Computed values

wurtzite Al$_{0.67}$Sc$_{0.33}$N(0001) capacitor with short-circuited Pt(111) electrodes, 8 cation planes thick, ordered alloy with zigzag chains of the rarer cation, fcc Pt strained to fit the film, single domain, with In in place of all the outermost cations at its top interface, polarized toward the top interface, at the interface that the polarization points away from | r²SCAN+rVV10 (remark: not checked against measurements) | areal density of contacts from the film's N to the electrode's Pt 10.9 per nm² | shortest length of contacts from the film's N to the electrode's Pt 2.08 Å | mean length of contacts from the film's N to the electrode's Pt 2.11 Å | areal density of contacts from the film's Sc to the electrode's Pt 14.5 per nm² | shortest length of contacts from the film's Sc to the electrode's Pt 2.68 Å | mean length of contacts from the film's Sc to the electrode's Pt 3.33 Å